Simulation summary

A 2D sheet of NiPdTaTe3 was studied in v2-sregTM, where its vacuum work function equals 4.66 eV.
Within r2SCAN meta-GGA, the (001) surface of NbGa [I41/amd] (4.9 Å film) is found to have an E_surf of 1.69 J/m².
A neutral Ag monovacancy (site 1 of 2) in Ag2CaTeSe4 [Imma] (32 atoms per supercell) was studied in BEEF-vdW, where its N(E) within ~0.4 eV of EF equals 0.389 states/eV per atom.
Within DFT (PBEsol), a (100) slab of InAg2Mg2 (ca. 8 Å thick, in the ordered crystal's own setting) is found to have a N(E) within ~0.2 eV of EF of 0.396 states/eV per atom.
Within PET-MAD-S 1.6 (machine-learned potential), Cd2SeTe [Pmn21] is found to have a mean atomic volume of 31.9 Å^3/atom.
GaAlMg2Ba2 [Imma] was studied in MGGAC, where its calculated bandgap equals 0.00 eV.
Within HSE06 hybrid DFT, Li4SO3H4 [Pm] is found to have a calculated bandgap of 5.18 eV.
Within TM, Co3Si [P63/mmc] is found to have a N(E) within ~0.4 eV of EF of 1.146 states/eV per atom.
Ir4As4Te3Se [R3] was studied in HSE06 hybrid DFT, where its mass per unit volume equals 11.12 g cm⁻³, its average nearest-neighbor distance ⟨dNN⟩ equals 2.506 angstrom, its unit-cell edge length a equals 8.617 angstrom, its c-axis lattice parameter equals 10.66 angstrom, its average distance d_avg from Te to the 4 nearest atoms equals 2.598 angstrom and its average distance d_avg from Se to the 4 nearest atoms equals 2.555 angstrom.
Within r2SCAN meta-GGA, Bi3Sb3Se4S2Te3 [P1] (remark: doubtful: it includes the strain energy of another functional's geometry) is found to have a mixing energy relative to Bi6Se4S2Te3 and Sb6Se4S2Te3 in the P-1 structure of -1.888 meV per atom.
Within r2SCAN meta-GGA, a substitutional Ti impurity at the Y site in InNiY [P31m] (site fraction 1/9) is found to have a substitutional energy of 1.02 eV.
A substitutional In impurity at the Sn site in Sn2SrCs2S4 [C2/m] (site fraction 1/6) was studied in DFT (PBEsol), where its calculated widest band gap in the vicinity of the Fermi level equals 0.582 eV and its calculated energy of the lowest unoccupied state relative to the highest occupied state equals 0.000 eV.
A 2D sheet of Bi2ScSbTe6 [Pm] (1-layer-thick film) was studied in HISS (remark: doubtful), where its electron effective mass m* equals 0.24 m0.
Within DFT (PBEsol), TlCdCsCl6 [P312] is found to have an electron effective mass m* of 1.00 m0.
A neutral K monovacancy in Cd4KAs3 [R-3m] (32 atoms per supercell) was studied in HSE06 hybrid DFT, where its N(E) within ~0.4 eV of EF equals 0.189 states/eV per atom.
Within r2SCAN meta-GGA, SnWV [I4/mmm] is found to have a N(E) within ~0.2 eV of EF of 0.882 states/eV per atom.